Computed values

MgPt2In2 (Pmmn)
functional: r2SCAN
unscreened plasma energy of free electrons: 6.52 eV
least unscreened plasma energy over polarisations: 5.67 eV
lowest plasmon: 12.70 eV
plasmonic quality −ε1/ε2 at 633 nm: 1.2
sunlight absorbed by an opaque piece: 28 %
daylight through a 10 nm film: 44 %